α-cristobalite SiO2(101) with 4.9 single silanols per nm², band of the symmetric C-H stretch of CH3 bonded to Si (3 modes per cell) at the reacting site before the step O-SiMe3* + MoO2Cl2 → O-MoO2Cl* + SiMe3Cl (earlier: SiMe3(NMe2) binds at O-H and loses NMe2 as HNMe2), 1.6 nm² cell; r2SCAN+rVV10; average length of the bonds undergoing the stretching vibration: 1.095 Å; longitudinal interatomic force constant (Cartesian IFC) of the bond: 30.0 eV/Å²